Computed values

Calculations on C10H17Br2N3 (space group P21) with r2SCAN+rVV10 yield a nearest neighbours (H–N) of 1.02 Å, a nearest neighbours (C–H) of 1.08 Å, a nearest neighbours (C–N) of 1.33 Å and a nearest neighbours (H–Br) of 2.22 Å.

Calculations on monoclinic Zn₂IrSr₂ (space group #12) with r²SCAN yield a formation energy of -0.30 eV/atom.